Calculated properties

Formula	System	Theory	Remark	E$_{mix}$ (reference: TiSSe and SnSSe sheets of the same type) [meV atom⁻¹]
SnTi$_{2}$S$_{3}$Se$_{3}$	two-dimensional crystal	SevenNet-l3i5 (machine-learned potential)	doubtful: the cell and its end members may not have kept one structure	14.66
TiSn2S3Se3	sheet	rev-vdW-DF2	doubtful: the cell and its end members may not have kept one structure	62.17